Computed values

DFT-LDA gives InLiOTe (space group #25) an enthalpy of formation of -1.1 eV atom⁻¹. AM05 gives NbVC (space group #156) an enthalpy of formation of -0.5 eV atom⁻¹. WC predicts that In2Cs2Br3F3 (space group #160) (remark: doubtful: it includes the strain energy of another functional's geometry) has an enthalpy of formation of -2.0 eV atom⁻¹. PET-OMat-S (machine-learned potential) gives WPCl (space group #187) (remark: doubtful: it includes the strain energy of another functional's geometry) an enthalpy of formation of 0.0 eV atom⁻¹. PW91 gives ordered PbS0.5Se0.5 (space group #160) (remark: doubtful: it includes the strain energy of another functional's geometry) an enthalpy of formation of -0.4 eV atom⁻¹. SevenNet-0 (machine-learned potential) predicts that AlScO3 (space group #12) has an enthalpy of formation of -3.2 eV atom⁻¹. DFT-LDA predicts that ordered In0.5Ga0.5S (space group #31) has an enthalpy of formation of -0.7 eV atom⁻¹. MACE-MPA-0 (machine-learned potential) gives δ-SnAu an enthalpy of formation of -0.2 eV atom⁻¹. As measured, SnAu (P63/mmc) has a formation enthalpy of -30.1 kJ/mol (NiAs type, 298 K). PET-OMat-S (machine-learned potential) gives AlCu2Pt (space group #166) an enthalpy of formation of -0.4 eV atom⁻¹. PET-OMat-S (machine-learned potential) gives CrVN2 (space group #194) an enthalpy of formation of -0.9 eV atom⁻¹. DFT (PBE) gives L12 Ag3Au an enthalpy of formation of 0.0 eV atom⁻¹. DFT (PBE) predicts that Nb2HfN3 (space group #164) has an enthalpy of formation of -1.2 eV atom⁻¹. PET-OMAD-S (machine-learned potential) predicts that ordered Hf0.25Zr0.75Si (space group #6) has an enthalpy of formation of -1.0 eV atom⁻¹. DFT (PBEsol) predicts that Ni6FeMn (space group #123) has an enthalpy of formation of -0.1 eV atom⁻¹. DFT (PBEsol) predicts that MgCoGeO4 (space group Imma) has an enthalpy of formation of -1.7 eV atom⁻¹. DFT (PBE) predicts that Pt3ZrSi2Ge2 (space group #6) has an enthalpy of formation of -0.5 eV atom⁻¹. rev-vdW-DF2 predicts that Ge2InSbS5 (space group #160) has an enthalpy of formation of -0.4 eV atom⁻¹. r2SCAN meta-GGA gives W3Ge2Si4 (space group #42) an enthalpy of formation of -0.1 eV atom⁻¹. PBE+U predicts that ZnNi6O8 (space group #2) has an enthalpy of formation of -0.9 eV atom⁻¹. PET-OMat-S (machine-learned potential) predicts that GeBiSbSe4 (space group I-4m2) has an enthalpy of formation of -0.2 eV atom⁻¹. DFT-LDA gives TiZnBr6 (space group #148) an enthalpy of formation of -1.4 eV atom⁻¹. WC gives Cr4AlS8 (space group F-43m) (remark: doubtful: it includes the strain energy of another functional's geometry) an enthalpy of formation of -0.9 eV atom⁻¹. PBE+D3 predicts that GeSiN2O (space group #9) (ordering with Cc symmetry, 43% of pairs unlike) (remark: doubtful: it includes the strain energy of another functional's geometry) has an enthalpy of formation of -1.2 eV atom⁻¹. DFT (PBE) predicts that Cu3RbS2 (space group #12) (remark: doubtful: it includes the strain energy of another functional's geometry) has an enthalpy of formation of -0.4 eV atom⁻¹. r2SCAN meta-GGA gives TiCoF6 (space group #225) (remark: not the ground state) an enthalpy of formation of -3.1 eV atom⁻¹. PBE+D3(BJ) predicts that ordered GaSe0.25S0.75 (space group #156) has an enthalpy of formation of -0.7 eV atom⁻¹. DFT (PBE) gives ordered Hf0.5Ti0.5S2 (space group #115) (remark: doubtful: it includes the strain energy of another functional's geometry) an enthalpy of formation of -1.1 eV atom⁻¹. MS2 gives SnCd2S2Se (space group #156) (remark: doubtful: it includes the strain energy of another functional's geometry) an enthalpy of formation of -0.4 eV atom⁻¹. SevenNet-0 (machine-learned potential) gives NiCo2VSi2 (space group #26) an enthalpy of formation of -0.5 eV atom⁻¹. rev-vdW-DF2 gives HgSnS2 (space group #99) an enthalpy of formation of -0.2 eV atom⁻¹. PBE+U gives FeAgBO3 (space group #2) an enthalpy of formation of -1.8 eV atom⁻¹. DFT-LDA predicts that AlFe2BiO6 (space group #146) (remark: doubtful: it includes the strain energy of another functional's geometry) has an enthalpy of formation of -1.9 eV atom⁻¹.